Calculations on PtTe [R-3m] with r²SCAN+rVV10 yield a formation energy of -0.37 eV per atom.

With r2SCAN meta-GGA, we obtain for TiSnS$_{2}$ [R-3m] a volume of 21.2 Å³ per atom.